Simulation summary

Task: estimate the r²SCAN result for Hf2ZrNiPd3As4 (space group Pm).
Answer: magnitude of the Ni quadrupole coupling constant 15.8 MHz and frequency of the uppermost Ni NQR line 8.04 MHz

Task: estimate the r²SCAN result for Ca2Ru2C3 (space group P2_1/c).
Answer: magnitude of the Ru quadrupole coupling constant 90.4 MHz and frequency of the uppermost Ru NQR line 25.7 MHz

Q: What does r²SCAN give for CoGa2Al6 (space group Immm)?
A: The magnitude of the Ga quadrupole coupling constant is 0.619 MHz and the frequency of the uppermost Ga NQR line is 0.319 MHz.

Task: estimate the r2SCAN+U result for RaFeOsO6 (space group P312).
Answer: magnitude of the O quadrupole coupling constant 3.93 MHz and frequency of the uppermost O NQR line 1.09 MHz

Q: What does r2SCAN+U give for NaCo2F6 (space group C2/m)?
A: The magnitude of the Co quadrupole coupling constant is 110 MHz and the frequency of the uppermost Co NQR line is 21.9 MHz.

Task: estimate the r²SCAN result for TaCoGa (space group P-6m2).
Answer: magnitude of the Co quadrupole coupling constant 70.4 MHz, frequency of the uppermost Co NQR line 15.1 MHz, main component V_zz of the EFG tensor at Ga 11.6 ×10²¹ V/m², η_Q(Ga) 0.01, magnitude of the Ga quadrupole coupling constant 48.0 MHz and frequency of the uppermost Ga NQR line 24.0 MHz

Task: estimate the r2SCAN+rVV10 result for C10H10Cl2N2O8 (space group P2_1/c).
Answer: magnitude of the Cl quadrupole coupling constant 0.424 MHz and frequency of the uppermost Cl NQR line 0.237 MHz

Task: estimate the r²SCAN result for La2NCl (space group R-3m).
Answer: magnitude of the N quadrupole coupling constant 0.130 MHz, frequency of the uppermost N NQR line 0.098 MHz, main component V_zz of the EFG tensor at Cl 2.28 ×10²¹ V/m², η_Q(Cl) 0.00, magnitude of the Cl quadrupole coupling constant 4.50 MHz and frequency of the uppermost Cl NQR line 2.25 MHz